gaseous GaF3(py), name: trifluoro(pyridine)gallium by B2GP-PLYP-D3(BJ)//ωB97X-D3(BJ) (remark: not checked against measurements) -> vertical ionization energy 11.15 eV, adiabatic ionization energy (the cation is in loosely held pieces) 10.64 eV, vertical electron affinity 0.64 eV, adiabatic electron affinity 1.15 eV, anion vertical detachment energy 1.47 eV
N2/AlN(10-10) adsorption system with a bare substrate, coverage 1.08 per nm², intact by ωB97M-V//r2SCAN+rVV10 (remark: not checked against measurements) -> adsorption energy (negative if bound) -0.40 eV
the gas-phase ion-pair formation e⁻ + SnH2Br2 → SnH2Br⁺ + Br⁻ + e⁻ by CCSD(T)//ωB97X-D3(BJ) (remark: not checked against measurements) -> thermochemical threshold energy at 0 K 7.77 eV
bare Mo(110) slab, reaction Mo(cht)(CO)3 → Mo(cht)(CO)2* + CO* (Mo(cht)(CO)3 = tricarbonyl(cycloheptatriene)molybdenum) at a full inhibitor layer of (dimethylamino)trimethylsilane (bound by SiMe3(NMe2) → SiC5H14N* + ½ H2; 2.0 per nm²), less one molecule per cell,, 1.54 nm² cell, gas at 10 Pa by transition-state theory on r2SCAN+rVV10 (remark: not checked against measurements; from a constrained structure, not a true saddle; with estimated vibrations) -> Arrhenius activation energy of the reaction from the adsorbed state (250 °C) 0.05 eV, log10 of the prefactor of the reaction from the adsorbed state in s⁻¹ (250 °C) 13.1, log10 of the rate constant of the reaction from the adsorbed state in s⁻¹ (250 °C) 12.6, log10 of the reverse rate constant in s⁻¹ (250 °C) 11.7, log10 of the forward rate per site in s⁻¹, ignoring the reverse reaction (250 °C) 4.1
rutile titanium(IV) oxide (P4_2/mnm, No. 136), Pt interstitial defect (Pt_i) by DD-RSH-CAM (remark: a lower state may be missing; spin-orbit coupling matters here, and is left out; less sure for a partly filled d or f shell; this method missed its lab check) -> transition level above valence band (+4/+2) 2.78 eV, transition level below conduction band (+4/+2) 1.30 eV
Cl adlayer on the mixed Co/Si-terminated CoSi2(110) surface, 1.21 nm² cell by harmonic free energies on optB88-vdW//rev-vdW-DF2 (remark: not checked against measurements; rough, and ignores reactions) -> equilibrium coverage (200 °C, under 10 Pa of Cl2) 9.9 per nm², equilibrium coverage (300 °C, under 10 Pa of Cl2) 9.9 per nm², equilibrium coverage (400 °C, under 10 Pa of Cl2) 9.9 per nm²
amorphous HfO2 with 6.7 OH per 100 Å² of surface, reaction HfCl4 → HfCl3* + Cl* at a full inhibitor layer of (dimethylamino)trimethylsilane (bound by SiMe3(NMe2) + H* → SiC3H9* + C2H7N; 2.5 per nm²), less one molecule per cell,, 1.19 nm² cell, gas at 10 Pa by transition-state theory on optB88-vdW//r2SCAN+rVV10 (remark: not checked against measurements; an unconfirmed saddle; one patch of a glass that a learned potential made; with estimated vibrations) -> Arrhenius activation energy of the reaction from the adsorbed state (250 °C) 1.03 eV, log10 of the rate constant of the reaction from the adsorbed state in s⁻¹ (250 °C) 2.7, log10 of the forward rate per site in s⁻¹, ignoring the reverse reaction (250 °C) 2.7
Sc on the Al site at the coincidence interface between Al3Sc(111) and Ta-terminated TaN(0001) in the WC structure, substituting for Al 3.6 Å from the interface plane, one antisite atom per 0.87 nm², matched at 1:4 surface cells, rotated by 0°, TaN strained by -1.6% and -1.6% by r2SCAN (remark: not checked against measurements; an idealized interface, with no sites tried inside the TaN) -> segregation energy from a substitutional site in bulk Al3Sc (negative if bound) 0.17 eV
amorphous phase of Zr2Al2O7, one He atom, at one cell's lowest site, centred 2.18 Å from the nearest atom of the undisturbed glass, closest contact He to O 2.32 Å by r2SCAN on r2SCAN+rVV10 geometries (remark: not checked against measurements; a learned potential made the glass) -> solution energy (from the free gas, negative if bound) 0.55 eV
bare W(110), reaction SiH3(NSi2H6) → SiH2(NSi2H6)* + H* at a full inhibitor layer of aniline (bound by aniline → C6H6N* + ½ H2; 2.0 per nm²), 1.48 nm² cell, gas at 10 Pa by transition-state theory on r2SCAN+rVV10 (remark: not checked against measurements; from a constrained structure, not a true saddle; other bonds change too; with estimated vibrations) -> log10 of the net rate per site in s⁻¹, ignoring competing reactions (150 °C) 4.4, log10 of the net rate per site in s⁻¹, ignoring competing reactions (250 °C) 4.3, log10 of the net rate per site in s⁻¹, ignoring competing reactions (350 °C) 4.3
surface step BH2OC(CH3)(CHC(CH3)(O))* → BHOC(CH3)(CHC(CH3)(O))* + H* on the Cu(111) surface by harmonic transition-state theory on rev-vdW-DF2 (remark: this method missed its lab check on barriers) -> log10 of the forward rate constant in s⁻¹ (200 °C) 7.8, log10 of the forward rate constant in s⁻¹ (300 °C) 8.7, log10 of the forward rate constant in s⁻¹ (400 °C) 9.4, log10 of the backward rate constant in s⁻¹ (300 °C, per site at unit coverages) 10.2, log10 of the reaction probability per collision from the gas (300 °C) -7.2
atomic O adsorbed on Ru(0001) precovered with 1.3 PhEt per nm², 1.59 nm² cell, PhEt: ethylbenzene by optB88-vdW//rev-vdW-DF2 (remark: the same calculation in rev-vdW-DF2 missed its lab check on clean surfaces) -> formation energy (against H2O(g) and H2(g)) -0.72 eV
gaseous CFCl2, name: dichlorofluoromethyl radical by ωB97M-V without VV10//ωB97X-D3(BJ) (remark: not checked against measurements) -> mean static electronic polarizability 6.49 Å³
single Ti atom on freestanding monolayer 1H-WSe2 with a V_W defect, where it lands from above, in a periodic sheet of 80 atoms by r2SCAN+rVV10 -> highest filled level relative to the vacuum (on the atom's side) -5.28 eV, lowest empty level relative to the vacuum (on the atom's side) -5.01 eV
gas-phase dissociation SiHMeCl2 → SiHMeCl + Cl by CCSD(T)//ωB97X-D3(BJ) (remark: not checked against measurements) -> bond dissociation energy at 0 K 4.83 eV
one added water molecule (whole or as two hydroxyls) in amorphous In-Ga oxide (In:Ga = 1:2), mean over sites beside voids by r2SCAN (remark: a learned potential made the glass; not checked against measurements, and a related check on crystals missed) -> energy as two hydroxyls less that as the whole molecule -0.82 eV
O-deficient, La-doped monoclinic Hf0.5Zr0.5O2 (P21/c), 6.25% of cation sites holding La and 1.56% of O sites empty for charge neutrality, clamped to the polar phase's (001) plane at -3% biaxial strain, in its own lowest orientation, one quasi-random Hf15Zr15La2O63 cell by r2SCAN+rVV10 -> mean Born effective charge of La 4.35 e, mean Born effective charge of Hf 5.18 e, mean Born effective charge of Zr 5.24 e, mean Born effective charge of O -2.62 e
Si-doped polar orthorhombic (Pca2_1) HfO2 with Si on 6.25% of the cation sites and uncompensated vacancies on 1.56% of the O sites, stress-free, one quasi-random Hf30Si2O63 cell, uniform polarization reversal with oxygen crossing the cation planes, through Pbcm by r2SCAN+rVV10 (remark: not checked against measurements) -> switching barrier 190.7 meV per formula unit, energy of the reversed state relative to the start, with the dopants left in place 22.8 meV per formula unit, spontaneous polarization (half the charge switched along c) 79.2 μC/cm²
alpha-aluminum(III) oxide, As atom occupying an Al lattice site (As_Al), charge +1, spin 1/2, about C3 symmetry, nucleus: Al with 6 O at 1.83 to 2.02 Å, 2.73 Å from the atom with the most spin by DD-PBE0 on HSE06 geometries (remark: this charge is never the stable one) -> quadrupole coupling eQVzz/h of ²⁷Al 4.77 MHz, net spin on the atom (in its Voronoi cell) -0.001 electrons
Ti (titanium) (P6_3/mmc, No. 194), C interstitial defect (C_i), most stable site, C next to 6 Ti, C taken from CH4 with release of H2 by RPBE on rescaled r2SCAN geometries (remark: the same calculation in r2SCAN missed its lab check on heats of solution) -> solution energy (without zero-point energy) -0.25 eV, solution energy (with zero-point energy from r2SCAN) -0.79 eV
Al5 cluster on H-terminated Si(111) (one H per top Si atom), lowest flat-lying form by r2SCAN+rVV10 -> shortest Al-Al distance within the cluster 2.47 Å, shortest distance to a surface H atom 2.11 Å, net Hirshfeld spin moment on the cluster 0.8 μB, adhesion energy against the free cluster frozen in this shape (positive if bound) 0.55 eV
adsorbed CCHCHCHCCCH2CO on Rh(211) by rev-vdW-DF2 -> shortest bond from adsorbate C to surface Rh 1.96 Å, shortest bond from adsorbate O to surface Rh 2.16 Å, longest C-C bond length within the adsorbate 1.54 Å, C-O bond length within the adsorbate 1.28 Å
interstitial O2 in amorphous InGaZnO_x (In:Ga:Zn = 1:1:4), at a site beside a void where it rests at charge 0 as a triplet O2 molecule, with O bonded to no metal, and O bonded to Zn at 2.30 Å by HSE06 (remark: a learned potential made the glass; not checked against measurements, and a related check on crystals missed; one site in one model; includes a lasting rearrangement of the glass) -> effective correlation energy U 0.30 eV
methylated a-SiO2 representing SiOCH, with surface densities of 2.8 nm⁻² for Si-CH3 and 1.4 nm⁻² for OH, pentakis(dimethylamido)tantalum adsorbed on a full inhibitor layer of bis(dimethylamino)dimethylsilane (bound by SiMe2(NMe2)2 + H* → SiC4H12N* + C2H7N; 0.7 per nm²), 1.45 nm² cell by r2SCAN+rVV10 (remark: not checked against measurements; one patch of a glass that a learned potential made; the slab may have a lower form) -> molecular adsorption energy (negative if bound) -0.74 eV
gas-phase reaction [Ga(OMe)3]2 → 2 Ga(OMe)3 by a collision-limit estimate on r2SCAN-D4//PBE0-D3(BJ) (remark: not checked against measurements) -> log10 of an upper bound on the high-pressure rate constant in s⁻¹ (200 °C) -2.6, log10 of an upper bound on the high-pressure rate constant in s⁻¹ (300 °C) 1.3, log10 of an upper bound on the high-pressure rate constant in s⁻¹ (400 °C) 4.0
AlMe2Cl adsorbed on GaN(0001), with three F for every four top Ga atoms, coverage 0.95 per nm², intact by HSE06-D3//r2SCAN+rVV10 (remark: not checked against measurements; the slab has an unscreened polarization field; counts from the monomer, though the vapour can be largely dimers; at best metastable, as a reacted form is lower in r2SCAN+rVV10; a bond of the surface opens) -> adsorption energy (negative if bound) -3.45 eV
clean (110)-oriented RuAl surface, C atom (in C4H9S; bonded to 2 H, C and S) of reacted BuSH (split into C4H9S (on Ru) and H (on Ru)), coverage 1.00 per nm² by PBEsol ΔSCF on r2SCAN+rVV10 geometries (remark: its lab check passed, but had no case like this; other products may be lower) -> core-level C 1s binding energy (from the Fermi level, calibrated to one measured line) 284.53 eV
tetragonal (P42/nmc) phase of Hf0.5Zr0.5O2 doped with Ga on 6.25% of cation sites, with 1.56% of the O sites vacant for charge compensation, stress-free, one quasi-random Hf15Zr15Ga2O63 cell by PBEsol (remark: not checked against measurements) -> shortest edge of the pseudocubic cell 5.048 Å, middle edge of the pseudocubic cell 5.049 Å, longest edge of the pseudocubic cell 5.162 Å
gaseous CN, name: cyano radical by binary-encounter-Bethe (BEB) theory on Hartree-Fock orbitals with an ωB97M-V threshold (remark: not checked against measurements) -> electron energy at the peak of the ionization cross section 86 eV
amorphous In-Ga-Zn-O (In:Ga:Zn = 4:1:1), O atom (bonded to 3 In and 1 Ga; 3.92 Å from the defect) at interstitial H (charge -1; as a hydroxyl; nearest metals In at 2.5 Å, Zn at 2.6 Å, In at 2.7 Å, In at 2.7 Å and In at 3.0 Å) by r2SCAN (remark: such values missed their lab check; a learned potential made the glass; it may ionize in a larger cell; metals trap two of the electrons, and in HSE06 such forms are almost never as stable as charge +1; the sign means little, as η is near 1) -> quadrupole coupling C_Q of ¹⁷O -1.28 MHz, field-gradient asymmetry η 0.95
the gas-phase dissociation OsOCl2 → OsCl2 + O by r2SCAN-D4//ωB97X-D3(BJ) (remark: not checked against measurements) -> bond dissociation energy at 0 K 6.22 eV
wurtzite AlN with Zn on 8.33% of the cation sites and Ti on 8.33% of the cation sites, (0001) film at -1% biaxial strain, one quasi-random Al40Zn4Ti4N48 cell by LDA (remark: the same calculation in r2SCAN+rVV10 missed its lab check) -> optical permittivity perpendicular to c 5.02, optical permittivity along c 5.51